{"compound": "MgCdZn2O4", "space_group": "Pm", "system": "+1.5% shear strain between [100] and [010]", "method": "PBE0@PBE", "calculated energy band gap [eV]": 3.05}